{"compound": "BBB adsorbed on Ru(0001)", "method": "rev-vdW-DF2", "d_min(B–Ru), adsorbate B to surface Ru [Å]": 2.01, "B–B bond length in the adsorbate [Å]": 1.68}
{"compound": "wurtzite Al₀.₈₃Sc₀.₁₇N doped with 2.08% Y on the cation sites", "system": "zero external stress, random alloy modelled by one Al₃₉Sc₈YN₄₈ SQS", "method": "r2SCAN+rVV10", "mean Born effective charge of N, ⊥ c [e]": -2.66, "mean BEC of N along c [e]": -2.81}